Task: estimate the HSE06 result for Cu(SCN)2 (space group P-1).
Answer: optical dielectric constant 4.36, RI 2.09, linear birefringence 0.894, sub-gap reflectivity R 0.124 and electronic polarizability 14.7 Å³ per formula unit

Task: estimate the HSE06 result for Ca2AgSbS4 (space group Fmm2).
Answer: optical dielectric constant 7.42, RI 2.72, linear birefringence 0.254, sub-gap reflectivity R 0.214 and electronic polarizability 29.8 Å³ per formula unit

Q: What does HSE06 give for B2 O9 S2 (space group C2, monoclinic)?
A: The optical dielectric constant is 2.54, the RI is 1.60, the linear birefringence is 0.035, the sub-gap reflectivity R is 0.053 and the electronic polarizability is 11.0 Å³ per formula unit.

Task: estimate the r²SCAN result for scheelite-type scandium vanadate.
Answer: optical dielectric constant 5.53, vibrational part of the static dielectric constant 16.2, RI 2.35, linear birefringence 0.166, sub-gap reflectivity R 0.163 and electronic polarizability 8.97 Å³ per formula unit

Task: estimate the r²SCAN result for As1 Be1 P1 Si1 (space group Cc, monoclinic).
Answer: optical dielectric constant 9.19, vibrational part of the static dielectric constant 1.08, RI 3.03, linear birefringence 0.048, sub-gap reflectivity R 0.254 and electronic polarizability 12.4 Å³ per formula unit

Task: estimate the HSE06 result for As2 K2 Pd1 (space group Cmcm, orthorhombic).
Answer: optical dielectric constant 7.13, RI 2.67, linear birefringence 0.581, sub-gap reflectivity R 0.207 and electronic polarizability 22.0 Å³ per formula unit

Q: What does HSE06 give for barium hexafluorosilicate (BaSiF₆) (space group Fm3̄m, cubic)?
A: The optical dielectric constant is 1.72, the RI is 1.31, the linear birefringence is 0.000, the sub-gap reflectivity R is 0.018 and the electronic polarizability is 7.27 Å³ per formula unit.

Task: estimate the r²SCAN and r²SCAN+rVV10 result for spinel Dy₂CdS₄.
Answer: optical dielectric constant 5.64, vibrational part of the static dielectric constant 7.65, RI 2.37, linear birefringence 0.000, sub-gap reflectivity R 0.166 and electronic polarizability 25.4 Å³ per formula unit

Q: What does r²SCAN and r²SCAN+rVV10 give for N1 Sn1 Te1 (space group P2₁/c, monoclinic) (remark: has imaginary modes)?
A: The optical dielectric constant is 21.7, the RI is 4.66, the linear birefringence is 3.653, the sub-gap reflectivity R is 0.418, the electronic polarizability is 20.1 Å³ per formula unit and the highest polar longitudinal optical phonon frequency is 163 cm-1.

Experiment gives K1 O8 S2 Sc1 (phase not stated) a refractive index of 1.528 (single crystal, at 589 nm, in the basal plane, crystals regarded as uniaxial positive).
Task: estimate the r²SCAN result for K1 O8 S2 Sc1 (space group P3̄m1, trigonal) (remark: has imaginary modes).
Answer: optical dielectric constant 2.54, RI 1.59, linear birefringence 0.043, sub-gap reflectivity R 0.052, electronic polarizability 14.5 Å³ per formula unit and highest polar longitudinal optical phonon frequency 1308 cm-1

Task: estimate the r²SCAN and r²SCAN+rVV10 result for Cd1 Hg1 Te2 (space group Cm, monoclinic).
Answer: optical dielectric constant 10.1, vibrational part of the static dielectric constant 4.92, RI 3.18, linear birefringence 0.052, sub-gap reflectivity R 0.272 and electronic polarizability 24.9 Å³ per formula unit

Q: What does r²SCAN and HSE06 give for Cd2 Cu1 O8 P2 (space group P1̄, triclinic)?
A: The optical dielectric constant is 2.99, the vibrational part of the static dielectric constant is 4.13, the RI is 1.73, the linear birefringence is 0.097, the sub-gap reflectivity R is 0.072 and the electronic polarizability is 15.7 Å³ per formula unit.